First-principles data

Formula; Space group; observed; Theory; E_form [eV/atom]
HfZrTi2Si4; Pm, no. 6; -; PET-OMAD-S (machine-learned potential); -0.90
CdSe; Fm-3m; CdSe (P63mc): formation enthalpy -136.4 kJ/mol; PBE+D3(BJ); -0.49